DFT results

| Formula | Space group | Case | Method | Remark | Result |
|---|---|---|---|---|---|
| monoclinic Sr2GaTe4 | P21/m | - | r²SCAN | - | volume 34.2 Å³/atom |
| trigonal Co2AlPb2 | P-3m1 | - | GGA-PBEsol | - | elastic constant C33 60.00 GPa; elastic constant C44 10.16 GPa; Poisson's ratio (Hill average) 0.342 |
| orthorhombic AgC4N3 | Ima2 | - | rev-vdW-DF2 | - | median energy of the optical transitions 6.023 eV |
| hexagonal CdSe | P63/mmc | started as C2/m | MACE-MPA-0 (machine-learned potential) | doubtful: it includes the strain energy of another functional's geometry | energy relative to the NiAs type structure -71.56 meV/atom |
| rhombohedral NbSnPtTe6 | R3 | +2% biaxial strain in the (0001) plane | r2SCAN+rVV10 | - | density of states within about 0.2 eV of the Fermi level 0.423 states/eV per atom; energy relative to the unstrained cell 5.737 meV/atom; mean in-plane stress, positive in tension 1.604 GPa |
| tetragonal Pd4Ag3Al | I4/mmm | - | HSE06 | - | calculated band gap 0.00 eV |
| Zr4Ir2Co | R-3m | - | PBEsol+DMFT | - | largest lasting moment of a d shell in the paramagnet 0.762 μB; largest instantaneous moment of a d shell 1.583 μB; mass enhancement of the quasiparticles 1.613 |
| cubic IrSbTe | P213 | +2% biaxial strain in the (111) plane, other dimensions held | r²SCAN | - | calculated smallest direct gap 1.268 eV |
| wurtz-stannite MgCu2SiSe4 | - | +1.5% biaxial strain in the (010) plane | LMBJ | - | calculated band gap 1.57 eV |
| trigonal ordered Hg0.25Cd0.75S0.75Te0.25 | P3m1 | - | GGA-PBEsol | - | density 5.813 g/cm³; mean distance to the nearest neighbour 2.568 Å; lattice constant a 4.249 Å; lattice constant c 13.92 Å; mean distance from the Cd site to its 4 nearest neighbours 2.622 Å |
| tetragonal Ir8Ni | I4/mmm | +2% biaxial strain in the (110) plane, other dimensions held | LDA | - | density of states within about 0.2 eV of the Fermi level 1.194 states/eV per atom |
| In2Al4As5Sb | P3m1 | - | SCAN | - | hole mass (harmonic mean over directions) 0.211 m_e |
| tetragonal LaNbVSi2C | P4/mmm | - | MACE-MPA-0 (machine-learned potential) | - | volume 16.7 Å³/atom |
| LuOF | R-3m | - | MACE-MPA-0 (machine-learned potential) | - | shear modulus (Hill average) 74.08 GPa; Young's modulus (Hill average) 190.6 GPa; elastic constant C11 251.7 GPa; elastic constant C12 98.54 GPa; elastic constant C13 105.3 GPa; elastic constant C33 220.2 GPa |
| monoclinic ordered SrHgIn0.5Ga2.5 | C2 | - | PET-OMat-S (machine-learned potential) | - | energy of formation -0.36 eV/atom |
| cubic TaVW2 | Fm-3m | - | HSE06 | - | calculated band gap 0.00 eV |